Calculated properties

HSE06 gives interstitial H near the interface of SiO2 on relaxed Si0.25Ge0.75(001) (0.4 Å into the Si0.25Ge0.75 from interface 1, 2 Si neighbours at charge +1, 1 Si at charge -1) (remark: one site in one model; shallow levels aren't counted; its rebonding leaves an atom further out short of a bond) a stable charge with the Fermi level at the VBM of Si0.25Ge0.75 of 1 e and a stable charge with the Fermi level at the CBM of Si0.25Ge0.75 of -1 e.

binary-encounter-Bethe (BEB) theory on G0W0 levels//ωB97X-D3(BJ) gives gaseous As(OEt)3 (name: triethoxyarsine) (remark: this method missed its lab check) a peak total electron-impact ionization cross section of 26.5 Å².

HSE06 ΔSCF predicts that an added F atom (bonded to 1 Si at 1.57 Å; 3.0 Å into the amorphous Si2N2O from the interface) at a Si dangling bond (backed by two N and one O) with added F (charge 0; 3.2 Å into the amorphous Si2N2O from the interface) in a stack of Si2N2O on (001)-oriented Si (remark: atoms' shifts narrowly missed their lab check; one small model of the interface) has a core-level F 1s binding energy (from the valence band maximum of Si, calibrated to one measured line) of 685.83 eV.

HSE06 gives Al on Ga's site next to Mn on Ga's site in wurtzite GaN [P63mc] (charge 0, spin 2, about Cs symmetry, nucleus: Ga with 4 N at 1.94 to 1.97 Å, 3.15 Å from the atom with the most spin, mean of 2 alike) (remark: the isotropic part lacks core polarization) an isotropic ⁶⁹Ga hyperfine coupling a of 11.3 MHz and an axial ⁶⁹Ga hyperfine coupling b (A∥ = a + 2b) of 0.74 MHz.

PBEsol on HSE06 geometries predicts that the N–Zn complex (NO–ZnIn) in bixbyite In2O3 (charge +1, spin 1/2, on the In site with 6 O at a mean 2.19 Å, about C1 symmetry, nucleus: In with 5 O at 2.12 to 2.24 Å and 1 N at 2.29 Å, 2.29 Å from the atom with the most spin) (remark: the sign means little, as η is near 1) has a quadrupole coupling eQVzz/h of ¹¹⁵In of -107 MHz.

ωB97M-V/C-PCM//B3LYP-D4 predicts that Sc-O bond breaking by HF(aq) plus H3O⁺(aq) in Sc2O3 modeled as a ScCl2(H2O)-OSc(OH)2(H2O) cluster (via initial addition of the incoming ligand to the metal, 1 M etchant as a preformed complex, 3 added explicit waters) (remark: this method missed its lab check; the metal has fewer neighbors than in many solids, so may react far more easily than its film; the metal may hold too few waters; ωB97M-V's barriers on metals are below measured ones; forms with a further bridge, which can be much lower, were left out) has a Gibbs energy barrier at 25 °C (largest rise from the reactants or any minimum reached first) of 35.7 kJ/mol and a log10 of the Eyring rate per bond in s⁻¹ (25 °C, 1 mol/L of preassociated etchant) of 6.5.

r2SCAN+rVV10 predicts that Hf0.5Zr0.5O2 (polar orthorhombic Pca2₁) doped with Sr on 6.25% of the cation sublattice and charge-balanced by vacancies on 3.12% of O sites (Hf15Zr15Sr2O62 SQS (one configuration), (001) film strained biaxially by -2%, collective polarization reversal, o-t-o path) (remark: not checked against measurements; the tetragonal structure is distorted; the reversed state isn't stable) has a barrier to reach the tetragonal phase of 36.7 meV per formula unit.

ωB97M-V/SMD//B3LYP-D4 gives the reaction of HF with SiF3–OSiH3 (model compound for SiO2) that cleaves the Si–O linkage in aqueous solution (extra explicit waters: 6, etchant: 1 M, mechanism: associative) (remark: this method missed its lab check) an electronic energy of the reactant complex relative to the separated reactants of -27.7 kJ/mol, an electronic energy of the first intermediate relative to the separated reactants (adduct) of -82.9 kJ/mol, an electronic energy of the second transition state relative to the separated reactants (Si-O forms) of -62.0 kJ/mol, an electronic energy of the second intermediate relative to the separated reactants (adduct) of -86.2 kJ/mol, an electronic energy of the third transition state relative to the separated reactants (H transfer) of -85.4 kJ/mol and an electronic energy of the third intermediate relative to the separated reactants (adduct) of -89.5 kJ/mol.